Calculated properties

C1 Mg6 N1 Zn2 (P4/mmm, no. 123), -1.6% biaxial strain parallel to (100)
functional: r²SCAN
DOS within ~0.2 eV of EF: 0.317 states/eV per atom

RbF (Fm-3m), on the lattice of CsF
functional: PW91
calculated direct gap Eg,dir: 4.895 eV
experiment: unstrained RbF (NaCl structure, Fm-3m): band gap 10.3 eV

Ga5 P6 Sb1 (P3m1, no. 156)
functional: r²SCAN+D3(BJ)
calculated band gap Eg: 0.00 eV

As1 Br1 Pb1 Sr1 (Pmm2, no. 25)
functional: PBE+D3(BJ)
enthalpy of formation: -0.82 eV per atom

Co3 Pd1 (C2/m, no. 12), FM state
functional: RPBE
remark: doubtful: it includes the strain energy of another functional's geometry
enthalpy of formation: 0.11 eV per atom

Nb1 O6 Sr2 Zr1 (P4/mmm, no. 123)
functional: PBE
V/N: 14.0 A^3/atom

CsW3Cl9 (P-3), +1.6% biaxial strain in the (0001) plane, other dimensions held
functional: PBEsol
strain energy Es: 0.435 meV/atom
mean biaxial stress (tension positive): 0.312 GPa

Na3 Nb1 Se4 (I-43m, no. 217)
functional: PET-OMat-S (machine-learned potential)
lowest zone-centre optic mode frequency (negative when imaginary): 43.51 cm⁻¹